First-principles data

| formula | symmetry | theory | E_form [eV atom⁻¹] |
|---|---|---|---|
| LaScRu2O6 | R3, no. 146 | DFT-r2SCAN | -2.3 |